Simulation summary

DFT (r2SCAN) predicts that the 14 non-hydroxyl O atoms (those within 4 Å of the defect) at interstitial H (charge -1; as a hydroxyl; nearest metals Ga at 2.3 Å, Ga at 2.4 Å, In at 2.7 Å, In at 2.8 Å and In at 3.0 Å) in amorphous multicomponent oxide with In, Ga and Zn cations in a mole ratio of 2:3:1 (remark: not checked against measurements; a learned potential made the glass; metals trap two of the electrons, and in HSE06 such forms are almost never as stable as charge +1; includes a lasting rearrangement of the glass; without the cell's charged background, about 0.2 eV higher per unit of positive charge) has a mean initial-state chemical shift in O 1s binding energy with respect to the same sites in the defect-free host of 0.15 eV. DFT (r2SCAN) gives an O atom (bonded to 3 In; 2.69 Å from the defect) at an O vacancy holding two H (charge +2; as one H on metal and a hydroxyl; the missing O was bonded to 4 In; nearest metals In at 1.9 Å, In at 2.4 Å, In at 2.5 Å, In at 2.9 Å and Zn at 3.5 Å) in amorphous indium zinc oxide with an atomic In:Zn ratio of 2:1 (remark: such values missed their lab check; a learned potential made the glass) a ¹⁷O quadrupolar coupling constant C_Q of 4.34 MHz and an electric-field-gradient (EFG) asymmetry η of 0.14. r2SCAN ΔSCF on r2SCAN+rVV10 geometries predicts that a C atom (bonded to 3 H and In; 1.3 Å above the adsorbate-free surface's top heavy atom) of intact adsorbed InMe3 on hydroxylated monoclinic ZrO2(-111), with 4.5 bridging OH per nm² (coverage 0.75 per nm²) (remark: its lab check passed, but had no case like this; a bond of the surface opens) has a C 1s binding energy (referenced to the vacuum level of the adsorbate-free surface, calibrated to one measured line) of 288.05 eV. DFT-PBEsol gives Mn diffusion along the Σ17 (410)[001] symmetric tilt grain boundary in fcc Cu (remark: the same calculation in r2SCAN missed its lab check; may depend on the cell's width) a total activation energy for diffusion along [001] of 1.11 eV, an activation energy in the easiest direction minus the bulk value of -0.92 eV and an effective boundary activation energy with segregation, Q_gb + E_seg, minus the bulk activation energy (lowest-Q direction) of -1.31 eV. RPBE + transition-state theory with r2SCAN vibrations predicts that tungsten silicide (WSi2) in I4/mmm (0.2 at% Si above stoichiometry) (remark: the same calculation in r2SCAN missed its lab check on diffusion in compounds; may not be converged with the cell's size; a lower path may exist) has an E_a of Si net-transport diffusivity (not tracer) at 300 °C, ⊥ c of 3.20 eV, a log10 of the mass-transport (not tracer) diffusion coefficient of Si in cm²/s at 100 °C in the basal plane of -42.9, a log10 of the mass-transport (not tracer) diffusion coefficient of Si in cm²/s at 300 °C in the basal plane of -27.8 and a log10 of the mass-transport (not tracer) diffusion coefficient of Si in cm²/s at 400 °C in the basal plane of -23.7. rev-vdW-DF2 gives Nb in place of one Si atom 2.6 Å below the Si-terminated MnP-type RhSi(011) surface (axes b < a < c) (remark: this method missed its lab check on pure metals) a substitution energy of Nb for Si relative to bulk Nb and bulk Si of 1.42 eV. RPBE//rev-vdW-DF2 gives the bimolecular surface reaction of WCl5 and Si(CH3)3 adsorbates to WCl4 and SiCl(CH3)3 adsorbates on the (110) face of tungsten (remark: this method puts whole depositions too far uphill) a ΔE_r (each adsorbed species calculated separately) of 0.20 eV. DFT (r2SCAN) predicts that Zn on Ga's site at the P core of the Lomer edge dislocation in GaP in F-43m (Burgers vector 1/2⟨110⟩, line along ⟨110⟩, glide plane (001), core structure: 5/7 ring, one defect per 15.4 Å of line) (remark: the crystal between the cell's cores is strongly sheared) has a nearest-neighbor distance of Zn at the dislocation core, charge state -1 of 2.40 angstrom, a Löwdin atomic charge of Zn at the dislocation core (defect charge state -1) of 1.24 e, a distance r from the core center, most stable site, charge state -1 of 3.5 angstrom and a percentage excess in Voronoi volume, in the pristine core, at its preferred site in charge state -1 of 18.0 %. BEEF-vdW on rev-vdW-DF2 geometries predicts that an ordered monolayer of the carboxylic acid C12H22O2 (R-COOH → RCOO* + H*, R = undec-10-enyl, H* on a surface anion) on clean monoclinic HfO2(001) (molecules packed at 3.79 per nm², 1 to a cell) (remark: this kind of calculation missed its lab check; such changes were mostly too negative; the surface may rebuild to a lower form; includes a rearrangement of the surface) has a work function change upon coating (vacuum level shift, no band bending) of -1.54 eV. rev-vdW-DF2 predicts that the Si2H6 adsorbate on the Si termination of Mo3Si(110) with an existing N(CH3)2 adlayer (3.7 N(CH3)2 nm⁻²) (slab area 1.35 × 10⁻¹⁴ cm² per cell) (remark: this method missed its lab check on clean surfaces; the layer rearranges into a higher form than its reference, and a lower one may exist; an adsorbate has partly split; an adsorbed state may be short-lived; the search may have missed a lower arrangement of the layer) has an adsorbate binding energy (negative = attractive) of -1.46 eV and an adsorption energy difference from the bare surface (positive if weaker) of 0.26 eV. DFT (r2SCAN) gives (310) cleavage of elemental silicon (Si) in Fd-3m (separated into stepped faces in a 10.18 Å by 10.18 Å, 115° simulation cell) (remark: not checked against measurements) a relaxed cleavage energy (sum over both faces, most stable structure found in r2SCAN) of 3.30 J m-2. HSE06//r2SCAN+rVV10 gives the clean GaAs(110) surface after uptake of 2.2 O atoms/nm² (periodic surface cell, 1.35 nm² in area) (remark: a rebuilt layer, which a real surface needn't reach; r2SCAN+rVV10 missed its lab check on level shifts) a surface-modification-induced change in vacuum level relative to the electrostatic potential at the slab center of -0.15 eV. ωB97X-D3(BJ) predicts that the AlH(CH3)2 + SiH4 → AlH2(CH3) + SiH3CH3 ligand-exchange transition state in the gas phase (reaction path with spin multiplicity 1) has a bond-breaking Al···C distance of 2.09 angstrom, a Mayer bond index of the breaking Al···C bond of 0.60, a bond-breaking Si···H distance of 1.68 angstrom, a Mayer bond index of the breaking Si···H bond of 0.46, a length of the forming Al–H bond of 1.67 angstrom and a Mayer bond order of the incipient Al···H bond of 0.45. G0W0@ωB97X-D3(BJ)//ωB97X-D3(BJ) gives gaseous TaCl5(NCMe) (name: (acetonitrile)pentachlorotantalum) (remark: not checked against measurements) a binding energy of occupied level 13, counted from the highest, with levels of like energy grouped of 24.1 eV, a binding energy of occupied level 14, counted from the highest, with levels of like energy grouped of 24.6 eV, a binding energy of occupied level 15, counted from the highest, with levels of like energy grouped of 25.3 eV, a binding energy of occupied level 16, counted from the highest, with levels of like energy grouped of 26.1 eV and a binding energy of occupied level 17, counted from the highest, with levels of like energy grouped of 30.6 eV. DFT (r2SCAN) gives Sn on Al's site in ScAl in Pm-3m a q_Bader(Sn) of -1.69 e, a Sn site moment, m(Sn) of 0 μB, a relaxation volume of 6.8 Å^3, a d_min(Sn-Sc) of 2.96 angstrom and a d_min(Sn-Al) of 3.41 angstrom. DFT (LDA) predicts that rutile-phase TiO2 doped substitutionally with 1 In in place of Ti and interstitially with 1 Li per 16 formula units (most stable configuration found, fully relaxed cell, P1 symmetry, parent rutile axes a ≤ b, monodomain response at 0 K and fixed strain) (remark: the same calculation in r2SCAN+rVV10 missed its lab check; the rutile cell can't hold a distortion that may lower it; undoped rutile TiO2 comes out much too soft) has a directionally averaged static relative permittivity ε_r of 138, an ε_s along a of 113, a static relative permittivity along the b axis of 127 and a c-axis static κ of 175. r2SCAN+rVV10 gives the reaction O-H* + O-Ti(C5Me5)(OMe)2* → (O)2Ti(C5Me5)(OMe)* + MeOH (later ligand exchange; following O-H* + Ti(C5Me5)(OMe)3 → O-Ti(C5Me5)(OMe)2* + MeOH; the grafted Ti is bonded to one O of the surface) on amorphous SiO2 with a surface OH density of 4.1 nm⁻² (simulation box cross-sectional area: 1.45 nm2) (remark: one patch of a glass that a learned potential made) a TS bond length of the new H-O bond of 1.05 angstrom, a TS bond length of the new Ti-O bond of 2.56 angstrom, a TS bond length of the scissile O-H bond of 1.43 angstrom and a TS bond length of the scissile Ti-O bond of 2.10 angstrom. hybrid DFT (HSE06) predicts that a C atom (bonded to 4 Si at 1.85 to 2.14 Å; 3.0 Å from the defect's centre; 3.9 Å into the 4H-SiC from the interface at the Si face (0001) of 4H-SiC) at a C vacancy (charge -2; 6.4 Å into the 4H-SiC from the interface at the Si face (0001) of 4H-SiC) in a stack of SiO2 on the polar faces of 4H-SiC (remark: one small model of the interface) has a ground-state intrinsic atomic orbital charge q_IAO of C of -1.07 e. DD-r2SCAN gives W on In's site next to interstitial F in InGaZnO4 in P2/m (with its cations ordered, on the In site with 6 O neighbours at a mean 2.19 Å, net spin 0 μB at charge +2 and 1 μB at charge +1, in a metastable form at charge +1) (remark: such values missed their lab check) a vertical emission energy for radiative electron capture at charge state +2 of 0.12 eV, a vertical optical ionization energy, electron to the conduction band, initial charge state +1 of 2.41 eV, a vertical photoluminescence energy for hole capture at charge +1 of 1.67 eV and an optical ionization energy (vertical) for hole detrapping from charge +2 of 3.96 eV. r2SCAN+rVV10//rev-vdW-DF2 gives the reaction Pt(CH3)3(Cp)* → Pt(cyclo[CCHCHCHCH])(CH3)3* + H* on Pt(111) (remark: this method puts whole depositions too far uphill; an adsorbate's ring lies on the surface, and has nearly left its metal; a pose with a barely broken bond is lower) a ΔE_r (each adsorbed species calculated separately) of -1.93 eV. DFT (r2SCAN) gives Ti migration by the vacancy mechanism in TiSi in Pnma (self-diffusion, axes b < c < a, rich limits set by the pure elements or spontaneous vacancies, ignoring other compounds) (remark: this method missed its lab check; diffusion in real samples may be far faster) an E_a for diffusion, equilibrium c_v, Ti-rich of 6.97 eV and an E_a for diffusion, equilibrium c_v, Si-rich of 5.36 eV. DFT (r2SCAN) predicts that Cl incorporated on the O sublattice in rutile tin(IV) oxide in P42/mnm (in the q = +1 charge state) has an off-center displacement of Cl of 0.08 angstrom. optB88-vdW//rev-vdW-DF2 predicts that atomic I adsorbed on Co/Si-terminated CoSi(100) precovered with 3.2 Me-amd per nm² (1.56 nm² cell, Me-amd: N,N'-dimethylacetamidinate) (remark: the same calculation in rev-vdW-DF2 missed its lab check on clean surfaces; the layer has a lower arrangement that the search missed) has an adsorbate binding energy (negative = attractive) of -2.64 eV. ωB97M-V with measured sublimation enthalpies and rev-vdW-DF2's formation energy of the solid gives the reaction Ru(Me-amd)2(CO)2(g) + Al(C2H5)3(g) → RuAl(s) + 5 C2H4(g) + 4 HCN(g) + 2 CO(g) + 9/2 H2(g) (Me-amd: N,N'-dimethylacetamidinate) (remark: this method missed its lab check) a heat of reaction at 298 K (ΔH) of 8.34 eV. HSE06-D3(BJ) on r2SCAN+rVV10 geometries predicts that one Br atom on free-standing pristine monolayer 1H-MoS2 (where it lands) has a net spin moment of 1 μB and a calculated band gap at Γ for a periodic sheet of 81 atoms of 1.42 eV. HSE06 on r2SCAN geometries predicts that a Zn atom (bonded to 3 O and 1 H; to 4 O without the defect; 1.81 Å from the defect) at an O vacancy holding one H (charge +1; as H on metal; the missing O was bonded to 1 In and 2 Zn; nearest metals Zn at 1.9 Å, Zn at 1.9 Å, In at 2.8 Å, Ga at 3.2 Å and Ga at 3.4 Å) in amorphous multicomponent oxide with In, Ga and Zn cations in a mole ratio of 1:1:2 (remark: such values missed their lab check; a learned potential made the glass) has a QCC C_Q for Zn-67 of 22.3 MHz. PBEsol at r2SCAN's lattice predicts that the Si-Si pair (Si_La–Si_La) in A-lanthanum sesquioxide (charge 0, C1 but nearly Cs symmetry, local vibrational mode: the 2nd highest of 6, mainly a stretch of O-Si) (remark: its lab check passed, but had no case like this) has a mode frequency (harmonic) of 802 1/cm. LAK on r2SCAN geometries gives Be-doped AlAs (F-43m, 3.4×10²⁰ cm⁻³, 1.56% of Al sites substituted) (periodic charge-neutral doping, pristine r2SCAN lattice constants, SOC not included) (remark: not checked against measurements) a band velocity renormalization v/v_undoped at the Fermi surface (corrected for Brillouin-zone folding) of 0.98, a Bloch spectral weight of the unfolded band at the Fermi level E_F of 95 %, a Be-projected weight of the band at E_F of 0.9 % and a Fermi-surface band character from the original atom on the dopant site, before substitution of 0.3 %. r2SCAN on HSE06 geometries predicts that the Ca-Hf pair (Ca_Al–Hf_Al) in 2H-aluminium nitride (charge -1, spin 1/2, about C1 symmetry, nucleus: N with 4 Al at 1.87 to 1.90 Å, 3.59 Å from the atom with the most spin) (remark: in a test radical the isotropic part was over 25% off the all-electron value) has a ¹⁴N isotropic hyperfine coupling constant of 22.6 MHz and a nitrogen-14 anisotropic hyperfine parameter (A∥ − a)/2 of 1.58 MHz. r2SCAN+rVV10 predicts that the reaction Zn* + F* + iPrOH(g) → Zn(OiPr)* + HF(g) at a top Zn atom (originally bonded to 5 F) on (110)-oriented ZnF2 surface (periodic surface cell, 1.65 nm² in area) (remark: not checked against measurements) has a reaction energy of ligand uptake of -0.33 eV. DD-r2SCAN gives S incorporated on the O sublattice in ordered Hf0.5Zr0.5O2 in Pc (O site, CN = 2 Hf + 2 Zr, ⟨d⟩ = 2.19 Å, M = 0 μB (q = +4) and 1 μB (q = +3), metastable geometry for q = +3) (remark: it has rearranged away from the named sites; one charge is never the lowest (negative U); the carrier changes its orbital on the way; one vibration describes it poorly; an unsure charge correction; other motions may carry the capture; such barriers missed their lab check, and real ones can be far lower) a Marcus activation energy for electron capture by the defect in charge state +4 of 0.04 eV. r2SCAN+rVV10 predicts that an anatase-type TiO2–HfO2 superlattice with (001) stacking (5/1 cation-plane period, stress-free, C2, a ≤ b in the ideal anatase frame) (remark: this method missed its lab check; functionals disagree on whether it's polar) has a soft phonon frequency for polarization along a of 30 1/cm, a soft-mode frequency (E ∥ b) of 30 1/cm, a soft-mode frequency along the c axis of 355 1/cm, a fraction of the a-axis ionic permittivity due to the soft mode of 0.28, a proportion of the ionic dielectric response along b arising from the soft phonon of 0.28 and a c-axis soft-mode contribution normalized to the c-axis ionic dielectric constant of 0.50.